Simulation summary

RuO2/AlN/RuO2 stack in short circuit ((0001)-oriented wurtzite film, O-terminated (100) electrodes), 8 cation planes thick, rutile RuO2 strained to fit the film, single domain, planes counted from the interface that the polarization points away from by r²SCAN+rVV10 (remark: not checked against measurements; an electrode reconstructed; an interface reacted) => local cation–anion polar displacement normal to the interface at cation plane 1 1.21 Å, local cation–anion polar displacement normal to the interface at cation plane 2 0.56 Å, local cation–anion polar displacement normal to the interface at cation plane 3 0.56 Å, local cation–anion polar displacement normal to the interface at cation plane 4 0.56 Å, local cation–anion polar displacement normal to the interface at cation plane 5 0.56 Å, local cation–anion polar displacement normal to the interface at cation plane 6 0.56 Å
a shorted capacitor of tetragonal (P4mm) PbTiO3 (001) between Pt(001) electrodes, 17 cation planes thick, ending in PbO, fcc Pt strained to fit the film, abrupt single-domain model, with Ca in place of all the outermost cations at its top interface, polarized toward the top interface, planes counted from the interface that the polarization points away from by r²SCAN+rVV10 (remark: not checked against measurements) => local cation–anion polar displacement normal to the interface at cation plane 1 0.35 Å, local cation–anion polar displacement normal to the interface at cation plane 2 0.18 Å, local cation–anion polar displacement normal to the interface at cation plane 3 0.26 Å, local cation–anion polar displacement normal to the interface at cation plane 4 0.21 Å, local cation–anion polar displacement normal to the interface at cation plane 5 0.25 Å, local cation–anion polar displacement normal to the interface at cation plane 6 0.21 Å